DFT-r2SCAN run on amorphous Mg38Al31Si20Na11 oxide (remark: a learned potential made the glass) finished: low-frequency dielectric constant = 7.63